PBEsol ΔSCF on r2SCAN+rVV10 geometries run on α-cristobalite SiO₂(101) surface with 4.9 single silanol groups per nm², surface O atom (bonded to H and Si, and to Hf of the adsorbate; level with the adsorbate-free surface's top heavy atom) beside the adsorbed product of the step O-Hf(NEtMe)3* + H2S → O-Hf(NEtMe)2(SH)* + HNEtMe (earlier: Hf(NEtMe)4 binds at O-H and loses NEtMe as HNEtMe), 0.61 nm⁻² coverage (remark: its lab check passed, but had no case like this; the product may have lower forms) finished: core-level O 1s binding energy (from the vacuum level of the adsorbate-free surface, calibrated to one measured line) = 538.82 eV, core-level O 1s binding-energy shift (relative to the substrate's own line) = 0.88 eV
HSE06 ΔSCF on r2SCAN+rVV10 geometries run on HfO₂(1̄11) (monoclinic, fluorinated, F coverage 18.3 nm⁻²), surface O atom (bonded to 3 Hf; 3.3 Å below the adsorbate-free surface's top heavy atom; one of 2 alike) beside intact adsorbed SiMe3(OMe), 0.76 nm⁻² coverage (remark: its lab check passed, but had no case like this; the surface is metastable, as it has a lower form; a bond of the surface opens) finished: core-level O 1s binding energy (from the vacuum level of the adsorbate-free surface, calibrated to one measured line) = 537.52 eV, core-level O 1s binding-energy shift (relative to the substrate's own line) = -0.42 eV